Simulation summary

amorphous InGaO_x (In/Ga = 2/1), O atom (of a hydroxyl; neighbours In at 2.10 Å (which has 6 O), In at 2.17 Å (5 O); H at 0.966 Å; 0.97 Å from the defect) at interstitial H (charge -1; as a hydroxyl; nearest metals In at 2.4 Å, In at 2.5 Å, In at 2.6 Å, Ga at 2.8 Å and In at 3.1 Å) by r2SCAN ΔSCF (remark: a learned potential made the glass; the structure isn't a minimum in HSE06; it may ionize in a larger cell; metals trap two of the electrons, and in HSE06 such forms are almost never as stable as charge +1; without the cell's charged background, about 0.2 eV higher per unit of positive charge) -> ΔEB(O 1s) with respect to the pristine-film O average 0.23 eV
rearranged form of amorphous SiO2 with F, one impact of a neutral 25 eV Ar atom, incident along the normal, aimed at a point 0.1 Å from the middle of the widest gap between the top atoms, on a line that passes 1.84 Å from F 0.5 Å below the top and 1.56 Å from O 1.2 Å below the top, slab at 0 K, depths below the host's highest atom, negative above it by r2SCAN molecular dynamics (remark: one trajectory, not a mean; a learned potential made the glass) -> depth z of the projectile 482.4 fs into the simulation -2.25 angstrom
GaN (space group P63mc), (0001) intrinsic stacking fault of type I2 with an Cu interstitial, q = +1 by r2SCAN -> net atomic charge of Cu from Bader analysis, lowest-energy site in the fault 0.45 e, nearest-neighbour distance of Cu at the lowest-energy site in the fault 2.015 angstrom, Bader charge of Cu far from the fault 0.46 e, Cu nearest-neighbour distance far from the fault plane 1.99 angstrom
the gas-phase dissociation Nb(OEt)⁺ → Nb + OEt⁺ (rearranged) by ωB97M-V//ωB97X-D3(BJ) (remark: not checked against measurements) -> dissociation energy at 0 K 4.42 eV
amorphous InZnO_x (In/Zn = 1/3), Zn atom (bonded to 4 O; 3.35 Å from the defect) (the higher in coupling of 2 such) at an O vacancy holding one H (charge +1; as H on metal; the missing O was bonded to 4 Zn; nearest metals Zn at 1.7 Å, Zn at 2.0 Å, Zn at 2.4 Å, Zn at 2.6 Å and Zn at 3.4 Å) by LAK on r2SCAN geometries (remark: such values missed their lab check; a learned potential made the glass; includes a lasting rearrangement of the glass) -> ⁶⁷Zn quadrupolar coupling constant C_Q 19.2 MHz
an isolated pair of neutral B and Ar atoms, lowest electronic state found, classical scattering by the repulsive part of the potential, B striking Ar at rest, by laboratory energy by scalar-relativistic r2SCAN (remark: not checked against measurements) -> elastic stopping cross section at 127 eV 88.1 eV Å², elastic stopping cross section at 381 eV 130 eV Å², elastic stopping cross section at 1271 eV 167 eV Å², elastic stopping cross section at 3812 eV 184 eV Å²
gas-phase dissociative ionization e⁻ + Mo(cod)(CO) → Mo(cod) + CO⁺ + 2 e⁻, cod: 1,5-cyclooctadiene by r2SCAN-D4//ωB97X-D3(BJ) (remark: not checked against measurements) -> thermochemical reaction threshold ΔE(0 K) 15.51 eV
[Hg(NO3)(H2O)5]⁺ dissolved in water, octahedral, singlet, ligand bound by 1 O; ligand, in any protonation state: nitrate by ωB97M-V/SMD//B3LYP-D4 with no outer waters -> WBI between Hg and the ligand's donor O 0.08, minimum Hg–water Wiberg bond order 0.12, greatest Hg–Ow Wiberg index among the water ligands 0.16
a-InGaZnO (In:Ga:Zn = 2:2:1), O atom (bonded to 3 In and 1 Ga at 1.87 to 2.28 Å), defect-free quenched configuration #3 by r2SCAN (remark: such values missed their lab check; a learned potential made the glass) -> ¹⁷O quadrupolar coupling constant C_Q -2.83 MHz, η (EFG) 0.56
ZrO2 in the polar orthorhombic Pca2_1 structure with Y replacing 12.5% and Ge replacing 6.25% of the cations, charge-balanced by vacancies on 3.12% of the O sites, cell and ions relaxed to zero stress, single Zr26Y4Ge2O62 SQS cell by LDA (remark: not checked against measurements; the polar phase is strongly distorted) -> bulk modulus K (VRH) 198 GPa, GH 82 GPa
the aqueous cleavage of the Si-O bond of SiH(OH)2-OSiH3 (a cluster model of hydrogen silsesquioxane) by H3PO4, 3 further explicit waters, etchant at 1 mol/L, associative path by ωB97M-V/SMD//B3LYP-D4 (remark: this method missed its lab check) -> reactant complex (RC) electronic energy relative to infinitely separated reactants -47.3 kJ mol⁻¹, electronic energy of transition state 1 (silicon–oxygen bond formation) referenced to the infinitely separated reactants -20.0 kJ mol⁻¹, electronic energy of formation of the first intermediate (adduct) from the isolated reactants -23.0 kJ mol⁻¹, electronic energy of the hydrogen-transfer transition state (TS2) referenced to the infinitely separated reactants 7.5 kJ mol⁻¹, electronic energy of the second intermediate (adduct) relative to the isolated reactants 0.4 kJ mol⁻¹, E_elec(TS3, Si–O cleavage) − ΣE_elec(isolated reactants) 3.9 kJ mol⁻¹
fragmentation of adsorbed Al(CH3)F into AlF and CH3 adspecies on Al-terminated RuAl(100) by RPBE//rev-vdW-DF2 -> Ea from the adsorbed reactant 0.74 eV